Computed values

According to LDA (VWN), cubic InIrNbLi in #216 has a hole conductivity effective mass (directional harmonic mean) of 0.242 mₑ.